* CsRbOsO4 (C2): r2SCAN ΔEf -1.46 eV atom⁻¹
* rhombohedral Sn4Si3 (#160): r2SCAN ΔEf 0.17 eV atom⁻¹
* orthorhombic BSc3N4 (#44): PET-MAD-S 1.6 (machine-learned potential) ΔEf -1.46 eV atom⁻¹
* CdSnSTe (R3m): PBEsol ΔEf -0.36 eV atom⁻¹
* tetragonal La2NBi (#129): optPBE-vdW ΔEf -1.37 eV atom⁻¹
* tetragonal MnCo2Ir2ZnGa2 (#99): PBEsol ΔEf -0.27 eV atom⁻¹
* TlGeS3 (P-31m): rev-vdW-DF2 ΔEf -0.28 eV atom⁻¹
* rhombohedral FeI3 (#148): vdW-DF-cx ΔEf -0.56 eV atom⁻¹
* CoReSe4 (Cmmm): LAK (remark: doubtful: it includes the strain energy of another functional's geometry) ΔEf 0.07 eV atom⁻¹
* orthorhombic CaMg2Pt (#63): vdW-DF2 ΔEf -0.79 eV atom⁻¹
* cubic VNi2Al (#225): rMS-RPBEl ΔEf -0.43 eV atom⁻¹
* rhombohedral BiInTe3 (#160): RPA@r²SCAN ΔEf -0.29 eV atom⁻¹